Within transition-state theory on rev-vdW-DF2//r2SCAN+rVV10, the reaction GeH4(g) + H* → GeH3* + H2(g) (exchange with a surface group; the molecule's Ge atom gives one of its own H atoms to the leaving group, and takes the surface's) at a surface Ge atom next to Ge on hydrogen-passivated silicon (001) surface with 2×1 periodicity (2.36 nm² cell) (remark: not checked against measurements; a lower path may exist) is found to have a log10 r (r in s⁻¹ per free site), from the gas phase at 1 Torr and 400 °C of -8.2, a log10 r (r in s⁻¹ per free site), from the gas phase at 1 Torr and 600 °C of -5.1, a log10 r (r in s⁻¹ per free site), from the gas phase at 1 Torr and 800 °C of -3.1 and a log10 r (r in s⁻¹ per free site), from the gas phase at 1 Torr and 1000 °C of -1.7.
Within transition-state theory on RPBE//r2SCAN+rVV10, the reaction O-Si(SiCl3)Cl2* + H2O → O-Si(SiCl3)Cl(OH)* + HCl (co-reactant's ligand exchange; following O-H* + Si2Cl6 → O-Si(SiCl3)Cl2* + HCl; the grafted Si is bonded to one O of the surface; SiCl3 = trichlorosilyl) on hydroxylated α-cristobalite SiO$_2$(101) with 4.9 single silanols per nm² (1.63 nm² cell) (remark: r2SCAN+rVV10 missed its lab check on barriers) is found to have a log10 r (r in s⁻¹ per free site), from the gas phase at 1 Torr and 100 °C of -2.9, a log10 r (r in s⁻¹ per free site), from the gas phase at 1 Torr and 200 °C of -1.9, a log10 r (r in s⁻¹ per free site), from the gas phase at 1 Torr and 300 °C of -1.2 and a log10 r (r in s⁻¹ per free site), from the gas phase at 1 Torr and 400 °C of -0.7.